Simulation summary

DD-RSH-CAM run on Ge4Se3S in P-1, No. 2, Pt_i, ordered alloy finished: distance from the Pt atom to its nearest neighbour, S (charge +2) = 2.37 Å, distance from the Pt atom to its nearest neighbour, S (charge 0) = 2.29 Å